crystal & space group & method & result \\
\hline
SrPb2NpO6 & R3 & r2SCAN+U & V/N 16.7 Å³/atom \\
C14H9BrN2 & P21 & r2SCAN+rVV10 & ΔE(VB1–VB2) 0.00 eV \\
Ta4Ir5 & I4/mmm & r2SCAN meta-GGA & average Ta Bader charge 1.19 e; average Ir Bader charge -0.95 e \\
LiTl2PS4 & Fddd & HSE06 hybrid DFT & calculated bandgap 2.74 eV \\